{"formula": "bcc titanium", "xc": "GFN1-xTB (tight binding)", "energy relative to hcp [meV/atom]": 137.8}